PBEsol run on Al2 In1 N3 [Cc, No. 9], (010) biaxial strain, ε = +0.75% finished: lattice constant a = 9.811 Å, lattice constant b = 5.609 Å, lattice constant c = 6.154 Å, density = 4.847 g/cm³, mean distance to the nearest neighbour = 1.933 Å, shortest distance from N to its first shell of neighbours = 1.874 Å
r²SCAN run on hafnium mononitride [P6_3/mmc, No. 194] (remark: without LO-TO splitting) finished: highest zone-center phonon = 658 cm⁻¹
PET-OMAD-S (machine-learned potential) run on GaB5P3As3 [P3m1], +0.5% uniaxial strain along [0001] finished: volume = 13.8 Å³ per atom
PBE run on Au3 S2 Tl1 [C2/m, No. 12] finished: hole mass (harmonic mean over directions) = 0.915 m_e
optB86b-vdW run on niobium metal finished: density of states within about 0.2 eV of the Fermi level = 1.540 states/eV per atom, mean Fermi velocity = 5.533 10⁵ m/s
HSE06@PBE run on Ge1 O6 Si2 [C222, No. 21] finished: calculated smallest direct gap = 6.622 eV
HSE06@PBE run on Ga1 Lu1 N3 Y1 [Imm2, No. 44], external pressure of 9 GPa finished: calculated smallest direct gap = 2.902 eV
rev-vdW-DF2 run on Fe1 Nb1 Se4 [P-6m2, No. 187] finished: formation energy = -0.55 eV per atom